First-principles data

GGA-PBEsol gives CoPt2Sn (P4/mmm, tetragonal) (at the lattice parameters of RhPt2Sn) an average DOS within approximately ±0.2 eV of the Fermi level of 0.728 states/eV per atom, an average vF of 1.947 10⁵ m/s, a spin polarization P close to the Fermi level of -67.51 % and a largest atomic spin magnetic moment of 1.083 μ_B.